Computed values

Co-for-Al substitution at the coincidence-site-lattice interface of RuAl(110) with O-terminated α-quartz SiO2(0001), solute coverage 1 atom per 1.26 nm², 10:6 coincidence cell, 0° rotation, SiO2 strained 1.1% and -1% | GGA-PBEsol (remark: not checked against measurements; an idealized interface, with no sites tried inside the SiO2; the partner has distorted; the interface was relaxed in a higher electronic state) | min E_seg vs. substitutional solute in bulk RuAl (E_seg < 0: segregation favored): -0.30 eV
3C-gallium phosphide, tellurium–zinc complex (Te_P–Zn_Ga), ground-state configuration in each charge state | r²SCAN (remark: not checked against measurements) | Ω_rel at q = 0: 14.1 Å³ | strain derivative of the formation energy in charge state 0 under tensile biaxial strain in the (001) plane: -89 meV/% | dE_f/dε for uniaxial stress ∥ [110] (ε > 0 in tension, q = 0, min. over orientations): -46 meV/% | maximum ∂E_form/∂ε over orientations, uniaxial tension along [110] with lateral relaxation, charge state 0: -41 meV/%
gaseous TaCl4I, name: tetrachloroiodotantalum | G0W0@ωB97X-D3(BJ)//ωB97X-D3(BJ) (remark: not checked against measurements) | E_B of occupied level 1 (numbered from the HOMO, degenerate levels grouped): 10.1 eV | E_B of occupied level 2 (numbered from the HOMO, degenerate levels grouped): 10.6 eV | E_B of occupied level 3 (numbered from the HOMO, degenerate levels grouped): 11.3 eV | E_B of occupied level 4 (numbered from the HOMO, degenerate levels grouped): 11.4 eV | E_B of occupied level 5 (numbered from the HOMO, degenerate levels grouped): 11.8 eV | E_B of occupied level 6 (numbered from the HOMO, degenerate levels grouped): 12.6 eV
amorphous oxide with a metal composition of In:Ga:Zn = 2:3:1, In atom (bonded to 5 O at 2.03 to 2.24 Å), pristine, quenched model 4 | r2SCAN with semicore states (remark: such values missed their lab check, which had only other elements; a learned potential made the glass; the sign means little, as η is near 1) | ¹¹⁵In quadrupolar coupling constant C_Q: -321 MHz
nickel at a Σ7 (321)[-111] symmetrical tilt grain boundary in face-centered cubic rhodium, on Rh sites, solute coverage 1.23 atoms/nm² | r2SCAN + Landauer transport (remark: this method missed its lab check on pure metals' clean boundaries; what a magnetic solute adds depends strongly on the functional; the functionals differ on the solute's moment; may not be converged) | additional specific resistance due to the solute: -0.010 fΩ m² | areal resistance: 0.494 fΩ m² | electron reflection coefficient R (mean): 53.3 % | area-normalised Landauer conductance, G/A: 1.079 ×10¹⁵ S/m²
protolysis reaction Zn(C2H5)2(g) + (CH3)3CNH2(g) → Zn((CH3)3CNH)(C2H5)(g) + C2H6(g) | PW6B95-D3(BJ)//ωB97X-D3(BJ) (remark: the same calculation in ωB97M-V missed its lab check on activation energies) | activation enthalpy ΔH‡ at 298 K for the singlet pathway from isolated reactants: 91.5 kJ/mol
β-ZrF4(100) slab with one ZrF4 unit added, added Zr atom (originally bonded to 6 F) carrying 1 PEt3, surface unit cell of 1.54 nm² | r2SCAN+rVV10 (remark: a state may be metastable) | q_Bader(Zr): 2.76 e | summed ligand Bader charge: 0.26 e | Δz(Zr), outward positive: -0.04 Å | shortest bond length between the Zr atom and the surface: 1.97 Å | no. of Zr-surface bonds left: 4
reaction Si3H8* → SiH3SiH2* + SiH3* on Ni/Si-terminated NiSi(111) precovered with 1.3 iPr-amd per nm², 1.54 nm² cell, iPr-amd: N,N'-diisopropylacetamidinate | rev-vdW-DF2 (remark: the layer rearranges into a higher form than its reference, and a lower one may exist) | r‡(Si–Si), breaking bond: 2.55 Å | transition-state imaginary-mode wavenumber with immobile slab atoms, sign dropped: 123 1/cm | transition-state net Bader charge of the adsorbate: -0.21 e | ZPE correction to E_a,fwd: -0.09 eV
transition state for the gas-phase protolysis reaction WCl5 + HBr → WBrCl4 + HCl, doublet reaction channel | ωB97X-D3(BJ) | r_H–Cl (forming bond): 1.63 Å | MBO of the forming H–Cl bond: 0.38
atomic Zn adsorbed on Mo(110) precovered with 14.3 Zn per nm², 1.75 nm² cell | r2SCAN+rVV10//rev-vdW-DF2 (remark: the same calculation in rev-vdW-DF2 missed its lab check on clean surfaces) | E_ads (negative if bound): -1.06 eV
F2/GaN(10-10) adsorption system with a bare substrate, coverage 1.01 per nm², reacted: split into 2 × F (on Ga), 1 F-F bond opened | r2SCAN+rVV10 | q_Bader(adsorbate), summed over its original atoms: -1.48 e | adsorption-induced change in vacuum level, ΔE_vac: 1.19 eV | absolute Hirshfeld spin moment of the adsorbate: 0.02 μB
aqueous oxidation of the Si-H bond of SiH3-H by peracetic acid with HF, 3 extra explicit H2O, preassociated etchant at 1 mol/L, concerted oxidation | ωB97M-V/SMD//B3LYP-D4 (remark: this method missed its lab check) | Gibbs energy of activation at 25 °C taken as the largest increase from the reactants or any preceding minimum: 139.7 kJ/mol | common logarithm of the transition-state theory (TST) rate per bond per second with 1 molar pre-associated etchant at 25 °C: -11.7
bare (10-10) β-Si3N4, Cl atom (bonded to Hf, and to Si of the surface; one of 2 alike) of intact adsorbed HfCl4, at a coverage of 0.76/nm² | HSE06 ΔSCF on r2SCAN+rVV10 geometries (remark: its lab check passed, but had no case like this; partly dissociated, with a bond stretched by over 18%; at best metastable, as a reacted form is lower) | Cl 2p3/2 core-level binding energy (CLBE, from the surface's pre-adsorption vacuum level, aligned to one measured peak): 206.24 eV
In-Zn-O in the amorphous phase (In:Zn at. ratio 1:2), O atom (bonded to 2 In and 2 Zn; to 2 In and 1 Zn without the defect; 3.38 Å from the defect) at interstitial H (charge -1; as a hydroxyl; nearest metals Zn at 2.5 Å, Zn at 2.6 Å, Zn at 2.7 Å, Zn at 2.8 Å and Zn at 2.9 Å) | r²SCAN (remark: not checked against measurements; a learned potential made the glass; it may ionize in a larger cell; metals trap two of the electrons, and in HSE06 such forms are almost never as stable as charge +1; includes a lasting rearrangement of the glass; without the cell's charged background, about 0.2 eV higher per unit of positive charge; with the core hole its sign may differ) | O 1s XPS binding energy shift (initial-state approximation) referenced to the mean of all O sites in the defect-free film: 0.69 eV | ΔE_B(O 1s, initial state) with respect to the same site in the defect-free cell: 0.78 eV
Ga-Zn-O in the amorphous phase (Ga:Zn at. ratio 2:1), O atom (neighbours Ga at 1.91 Å (which has 3 O), Zn at 1.94 Å (4 O), Zn at 2.11 Å (4 O), Zn at 2.13 Å (4 O); 2.37 Å from the defect) at an O vacancy (charge 0; the missing O was bonded to 2 Ga and 1 Zn; nearest metals Ga at 1.4 Å, Ga at 1.5 Å, Zn at 2.1 Å, Zn at 3.1 Å and Ga at 3.1 Å), convolved with a 1 eV broadening function, energies calibrated on the observed peak of ZnO | LAK with a full core hole on r2SCAN geometries (remark: not checked against measurements; a learned potential made the glass) | σ_peak (O K-edge absorption, 1st of 2 peaks): 1.22 Mb | O K-edge XANES peak height (absolute cross section, 2nd of 2 peaks): 0.58 Mb
amorphous oxide with a metal composition of In:Ga:Zn = 1:1:2, O atom (bonded to 2 In and 2 Ga; 3.94 Å from the defect) at an O vacancy with one H 2.1 Å away (charge -1; as H on metal; the missing O was bonded to 1 Ga and 3 Zn; the metals nearest to the vacant site are Ga at 1.5 Å, Zn at 1.7 Å, Zn at 1.8 Å, Zn at 2.0 Å and Zn at 3.3 Å) | r²SCAN (remark: not checked against measurements; a learned potential made the glass; it may ionize in a larger cell; metals trap two of the electrons, and in HSE06 such forms are almost never as stable as charge +1; without the cell's charged background, about 0.2 eV higher per unit of positive charge; with the core hole its sign may differ) | O 1s XPS binding energy shift (initial-state approximation) referenced to the mean of all O sites in the defect-free film: 0.57 eV | ΔE_B(O 1s, initial state) with respect to the same site in the defect-free cell: 0.01 eV
Si dangling bond bonded to two Si atoms and one Ge atom near the SiO2/strained Si0.75Ge0.25(110) interface, Si0.75Ge0.25 at the in-plane lattice constant of Si, 0.8 Å into the Si0.75Ge0.25 from interface 2, total charge 0, reaction: Si-H → bare Si + H in a nearby bond | RPBE (remark: one path at one site in one model; the climb out of an intermediate well exceeds this barrier; more than one step, with one saddle converged; the products have a lower arrangement; the same calculation in HSE06 missed its lab check) | energy of the transition state relative to the final state: 0.52 eV
amorphous oxide with a metal composition of In:Ga:Zn = 5:1:3, O atom (neighbours Zn at 1.93 Å (which has 3 O), Zn at 2.05 Å (5 O), Ga at 2.06 Å (5 O), In at 2.19 Å (5 O); 2.49 Å from the defect) at an O vacancy holding one H (charge +1; as H on metal; the missing O was bonded to 1 In, 1 Ga and 1 Zn; nearest metals Ga at 1.7 Å, Zn at 1.8 Å, In at 2.3 Å, Zn at 3.4 Å and In at 3.5 Å) | HSE06 ΔSCF on r2SCAN geometries (remark: not checked against measurements; a learned potential made the glass; without the cell's charged background, about 0.2 eV higher per unit of positive charge) | ΔE_B(O 1s) with respect to the pristine-film O average: 0.12 eV
polar orthorhombic hafnium oxide (space group Pca21), silicon–silicon complex (Si_Hf–Si_Hf), charge -2, C1 symmetry, local vibrational mode: the 3rd highest of 7 | r²SCAN (remark: its lab check passed, but had no case like this) | harmonic vibrational wavenumber: 885 1/cm | harmonic frequency with ³⁰Si replacing ²⁸Si at both Si sites of the defect: 879 1/cm
clean W(110), surface W atom (bonded to 10 W, and to C and O of the adsorbate; 0.1 Å above the adsorbate-free surface's top heavy atom) beside the adsorbed product of the step Cu(acac)2 → Cu(acac)* + acac*, at a coverage of 0.88/nm² | PBEsol ΔSCF on r2SCAN+rVV10 geometries (remark: its lab check passed, but had no case like this; the product may have lower forms) | W 4f7/2 core-level binding energy relative to E_F (calibrated against one experimental peak): 31.42 eV | W 4f7/2 core-level shift with respect to the substrate line: 0.03 eV
Ge-Ge bond cleavage by F⁻ in the germanium cluster model Ge(GeH3)(OH)F-GeH3 in water, 3 additional explicit water molecules, 1 M etchant, associative mechanism | r2SCAN-D4/SMD//B3LYP-D4 (remark: this method missed its lab check) | ΔG of the product complex vs. separated reactants (25 °C): 0.1 kJ/mol
conversion of adsorbed Ru(acac)2(CO)2 into adsorbed Ru(CH3C(O)CHC(CH2)O)(acac)(CO)2 plus adsorbed H on Ru(0001) covered beforehand with 5.0 O per nm², 1.59 nm² cell, acac: acetylacetonate | RPBE//rev-vdW-DF2 | ΔΔE_TS (covered − clean, each vs. gas phase): 0.65 eV
NiAl (CsCl prototype) with Al replaced by Mn at the Σ5 [001](210) STGB, solute coverage 1.36 atoms/nm² | GGA-PBEsol (remark: not checked against measurements) | minimum E_seg with respect to an equivalent bulk NiAl site (negative if bound): -0.26 eV
Ga-Zn-O in the amorphous phase (Ga:Zn at. ratio 1:2), Ga atom (bonded to 4 O; 3.25 Å from the defect) at an O vacancy holding one H (charge +1; as H on metal; the missing O was bonded to 1 Ga and 3 Zn; nearest metals Zn at 1.7 Å, Zn at 2.3 Å, Zn at 2.5 Å, Zn at 2.6 Å and Ga at 3.3 Å) | r²SCAN (remark: such values missed their lab check; a learned potential made the glass; includes a lasting rearrangement of the glass) | ⁷¹Ga quadrupole coupling constant (C_Q): -21.9 MHz | asymmetry η_Q of the quadrupole coupling tensor: 0.48
Al(C2H5)Br2 on the Al-terminated (110) surface of D0₂₃ ZrAl3 | rev-vdW-DF2 (remark: this method missed its lab check) | E_ads (negative if bound): -2.10 eV | formation energy w.r.t. Al(s) + HBr(g) + CH4(g) + H2(g): -2.84 eV
gaseous Y(SH)2, name: bis(sulfanyl)yttrium | G0W0@ωB97X-D3(BJ)//ωB97X-D3(BJ) (remark: not checked against measurements) | E_B of occupied level 7 (numbered from the HOMO, degenerate levels grouped): 21.5 eV | E_B of occupied level 8 (numbered from the HOMO, degenerate levels grouped): 33.1 eV | E_B of occupied level 9 (numbered from the HOMO, degenerate levels grouped): 33.5 eV
rock-salt MgO with 4 Be for Mg in 16 formula units, one quasi-random cell, (111) film clamped to the lattice of NbN, space group P1, pseudocubic axes a ≤ b ≤ c | r2SCAN+rVV10 (remark: not checked against measurements; the rock-salt cell is probably only metastable; the rock-salt cell is far from its ideal form; for one orientation of the dopants; the film keeps a shear from its dopants' order) | cell parameter a: 4.236 Å | unit-cell edge length b: 4.252 Å | c-axis lattice constant: 4.513 Å
the aqueous cleavage of the Al-O bond of Al(OH)2(H2O)-OAl(OH)2(H2O) (a cluster model of Al2O3) by oxalic acid, 3 further explicit waters, etchant at 1 mol/L, a path on which the metal first binds the new group | r2SCAN-D4/SMD//B3LYP-D4 (remark: this method missed its lab check; includes the metal's uptake of water; the metal may hold too few waters; forms with a further bridge, which can be much lower, were left out) | ΔG of the product complex vs. separated reactants (25 °C): -98.3 kJ/mol
alpha-alumina (space group R-3c), fluorine–gallium complex (F_O–Ga_Al), charge 0, spin 1/2, about C1 symmetry, nucleus: O with 3 Al at 1.82 to 1.92 Å and 1 Ga at 1.94 Å, 1.94 Å from the atom with the most spin | HSE06 (remark: this charge is never the stable one) | ¹⁷O HFC principal value A_ii (lowest in magnitude): -104 MHz | ¹⁷O principal hyperfine coupling constant (middle by magnitude): -105 MHz | ¹⁷O principal hyperfine coupling constant (largest in magnitude): -148 MHz | A_iso^core(¹⁷O): 10.1 MHz
reaction [MoO3(C6H4O2)]²⁻ + C6H6O2 ⇌ [MoO2(C6H4O2)2]²⁻ + H2O in aqueous solution, ligand, in any protonation state: catecholate | PBE0-D3(BJ)/SMD//B3LYP-D4 with no outer waters (remark: not checked against measurements, and ωB97M-V/SMD's mean absolute error on binding constants is 9.3 log units) | log K at 25 °C: 3.1
ZB AlN containing 4.17% boron and 4.17% yttrium (cation basis), fully relaxed Al44B2Y2N48 supercell, one special quasi-random structure | r2SCAN+rVV10 (remark: not checked against measurements) | unit-cell parameter a: 4.373 Å
Ta–O bond cleavage in TaO(OH)2-OTaO(OH)2 (Ta2O5 cluster model) by acetic acid in aqueous solution, 3 additional explicit H₂O, etchant at 1 mol L⁻¹, path starting with binding of the new group at the metal center | ωB97M-V/C-PCM//B3LYP-D4 (remark: this method missed its lab check; the metal has fewer neighbors than in many solids, so may react far more easily than its film; the metal may hold too few waters; ωB97M-V's barriers on metals are below measured ones; forms with a further bridge, which can be much lower, were left out) | Gibbs energy of activation at 25 °C taken as the largest increase from the reactants or any preceding minimum: 68.9 kJ/mol | common logarithm of the transition-state theory (TST) rate per bond per second in 1 molar etchant at 25 °C: 0.7